DFT results

AgAuS2 [C2/m] by RPA@r2SCAN → enthalpy of formation -0.10 eV per atom
LaSnO [P4/nmm] by DFT (LDA) → enthalpy of formation -2.43 eV per atom
ordered Ga$_{0.5}$Al$_{0.5}$P$_{0.75}$Sb$_{0.25}$ [P3m1] by AM05 (remark: doubtful: it includes the strain energy of another functional's geometry) → enthalpy of formation -0.33 eV per atom
Hg$_{3}$S$_{2}$Te [P6$_{3}$mc] by DFT-PBEsol → enthalpy of formation -0.14 eV per atom
CaVPt$_{2}$Sn [I-4m2] by PET-OMat-S (machine-learned potential) → enthalpy of formation -0.54 eV per atom
ordered In$_{0.5}$Al$_{0.5}$Sb [R3m] by DFT-PBEsol → enthalpy of formation -0.08 eV per atom
CaPtAsN [P4/nmm] by DFT-HSE06 → enthalpy of formation -0.59 eV per atom
HfW$_{2}$N$_{2}$ [Immm] by DFT-HSE06 → enthalpy of formation -0.51 eV per atom
Sc$_{5}$InN$_{6}$ [P2/m] by DFT (LDA) (remark: doubtful: it includes the strain energy of another functional's geometry) → enthalpy of formation -1.98 eV per atom
ordered PbS$_{1.5}$Se$_{0.25}$Te$_{0.25}$ [R3m] by TM (remark: doubtful: it includes the strain energy of another functional's geometry) → enthalpy of formation -0.18 eV per atom
ScNi4In [Cmmm] by DFT-HSE06 → enthalpy of formation -0.21 eV per atom
Ir$_{2}$NiAu$_{2}$ [R-3m] by optPBE-vdW → enthalpy of formation 0.20 eV per atom